DFT results

Calculations on Sn2TeI2 (R-3m) with r2SCAN+rVV10 yield a theoretical minimum direct band gap of 1.02 eV and a theoretical SOC-corrected band gap of 0.84 eV.